Within hybrid DFT (HSE06), RbZnSb (P63/mmc, No. 194) is found to have a calculated minimum direct energy gap of 1.18 eV.